Computed values

Ru2NiAl intermetallic [P4/mmm] by r2SCAN meta-GGA → mass density 9.444 g/cm3, mean nearest-neighbour distance 2.542 Å, cell length a 4.142 Å, cell parameter along the c axis 2.949 Å, Ni-site bond length averaged over the 8 nearest neighbours 2.542 Å
K2TeI6 [I4/m] by HSE06 hybrid DFT → mass density 4.043 g/cm3, mean nearest-neighbour distance 3.112 Å, cell length a 8.089 Å, cell parameter along the c axis 12.14 Å, mean first-shell distance ⟨R⟩ for the I site 2.933 Å
BeFe2Si [Fm-3m] by DFT (PBEsol) → mass density 6.482 g/cm3, mean nearest-neighbour distance 2.313 Å, cell length a 5.342 Å, Be-site bond length averaged over the 8 nearest neighbours 2.313 Å
AlI2Br [C2/m] by HSE06+D3 → mass density 3.344 g/cm3, mean nearest-neighbour distance 2.403 Å, cell length a 13.14 Å, lattice parameter b 8.283 Å, cell parameter along the c axis 7.627 Å, ∠(a, c) of the conventional cell 120.3 °
Rh6SnPb intermetallic [C2/m], ordered variant in C2/m by r2SCAN meta-GGA → mass density 12.67 g/cm3, mean nearest-neighbour distance 2.740 Å, cell length a 12.72 Å, lattice parameter b 7.626 Å, cell parameter along the c axis 8.057 Å, ∠(a, c) of the conventional cell 108.4 °
CrIn12 intermetallic [Im-3] by DFT (PBEsol) (remark: not the ground state) → mass density 7.594 g/cm3, mean nearest-neighbour distance 3.074 Å, cell length a 8.551 Å, In-site bond length averaged over the 11 nearest neighbours 3.196 Å
PtCu5 intermetallic [C2/m] by r2SCAN meta-GGA → mass density 11.58 g/cm3, mean nearest-neighbour distance 2.515 Å, cell length a 8.546 Å, lattice parameter b 2.704 Å, cell parameter along the c axis 6.951 Å, ∠(a, c) of the conventional cell 113.7 °
NaCl-type CuH by DFT (PBEsol) → mass density 7.645 g/cm3, mean nearest-neighbour distance 1.914 Å, cell length a 3.828 Å, Cu-site bond length averaged over the 6 nearest neighbours 1.914 Å [experimental value: CuH (P63mc): density 6.38 g/cm³ (298 K)]
rubidium niobium chloride Rb2NbCl6 [Fm-3m] by r2SCAN meta-GGA → mass density 3.126 g/cm3, mean nearest-neighbour distance 2.668 Å, cell length a 10.04 Å, mean first-shell distance ⟨R⟩ for the Cl site 2.416 Å [experimental value: a = 10.046 Å (K2PtCl6 type)]
Nb8Ta intermetallic [I4/mmm] by r2SCAN meta-GGA → mass density 9.471 g/cm3, mean nearest-neighbour distance 2.854 Å, cell length a 9.908 Å, cell parameter along the c axis 3.302 Å, Nb-site bond length averaged over the 14 nearest neighbours 3.049 Å
SnGeSc4S8 [R3m] by HSE06 hybrid DFT → mass density 3.182 g/cm3, mean nearest-neighbour distance 2.500 Å, cell length a 7.517 Å, cell parameter along the c axis 20.08 Å, S-site bond length averaged over the 4 nearest neighbours 2.625 Å
FeAu12In3 intermetallic [P4/mmm] by r2SCAN meta-GGA → mass density 15.96 g/cm3, mean nearest-neighbour distance 2.908 Å, cell length a 4.183 Å, cell parameter along the c axis 16.43 Å, Au-site bond length averaged over the 12 nearest neighbours 2.941 Å
ordered In0.25Al0.75As [Pc] by HSE06 hybrid DFT → mass density 4.266 g/cm3, mean nearest-neighbour distance 2.470 Å, cell length a 7.074 Å, lattice parameter b 8.176 Å, cell parameter along the c axis 7.071 Å, ∠(a, c) of the conventional cell 109.4 °
francium cesium platinum hydride FrCsPtH2 [P4/nmm] by HSE06 hybrid DFT → mass density 6.612 g/cm3, mean nearest-neighbour distance 2.281 Å, cell length a 4.530 Å, cell parameter along the c axis 13.53 Å
SbO2IF8 [P21/c] by r²SCAN+D3(BJ) → mass density 4.380 g/cm3, mean nearest-neighbour distance 1.839 Å, ∠(a, c) of the conventional cell 101.0 °, shortest F–neighbor distance in the first coordination shell 1.825 Å, longest F–neighbour distance in the first coordination sphere 1.875 Å
CdCu2ZnO4 [Pmmm] by rev-vdW-DF2 → mass density 6.269 g/cm3, mean nearest-neighbour distance 2.018 Å, cell length a 3.202 Å, lattice parameter b 5.520 Å, cell parameter along the c axis 5.529 Å, Cd-site bond length averaged over the 8 nearest neighbours 2.520 Å
molybdenum vanadium platinum sulfide MoVPt2S8 [P2] by r²SCAN+rVV10 → mass density 5.852 g/cm3, mean nearest-neighbour distance 2.332 Å, cell length a 5.669 Å, lattice parameter b 6.666 Å, cell parameter along the c axis 5.958 Å, ∠(a, c) of the conventional cell 90.03 °
lead selenide PbSe2 [Pbcn] by r2SCAN meta-GGA → mass density 6.442 g/cm3, mean nearest-neighbour distance 2.615 Å, cell length a 5.397 Å, lattice parameter b 8.446 Å, cell parameter along the c axis 8.260 Å, Se-site bond length averaged over the 3 nearest neighbours 2.855 Å
HgPb6STe6 [R3m] by r2SCAN meta-GGA → mass density 8.145 g/cm3, mean nearest-neighbour distance 3.171 Å, cell length a 4.527 Å, cell parameter along the c axis 77.23 Å, Hg-site bond length averaged over the 6 nearest neighbours 3.105 Å
ordered Zr0.5Ti0.5Si0.75Ge0.25Te [C2] by DFT (PBEsol) → mass density 6.606 g/cm3, mean nearest-neighbour distance 2.701 Å, cell length a 7.309 Å, lattice parameter b 17.80 Å, cell parameter along the c axis 7.309 Å, ∠(a, c) of the conventional cell 90.00 °
Zr4SiN5 [R-3m] by r2SCAN meta-GGA → mass density 6.833 g/cm3, mean nearest-neighbour distance 2.179 Å, cell length a 3.106 Å, cell parameter along the c axis 40.41 Å, Si-site bond length averaged over the 6 nearest neighbours 2.044 Å
Sc3Ga intermetallic [Immm] by r2SCAN meta-GGA → mass density 3.924 g/cm3, mean nearest-neighbour distance 2.876 Å, cell length a 3.509 Å, lattice parameter b 4.781 Å, cell parameter along the c axis 10.32 Å, shortest interatomic distance involving Ga 2.847 Å
strontium iron oxide SrFe7O12 [Im-3] by DFT (PBEsol) → mass density 6.119 g/cm3, mean nearest-neighbour distance 1.907 Å, cell length a 7.139 Å, mean first-shell distance ⟨R⟩ for the Fe site 1.890 Å
La3PdGa5 [P-62m] by r2SCAN meta-GGA → mass density 7.085 g/cm3, mean nearest-neighbour distance 2.871 Å, cell length a 7.253 Å, cell parameter along the c axis 4.484 Å, Pd-site bond length averaged over the 9 nearest neighbours 2.858 Å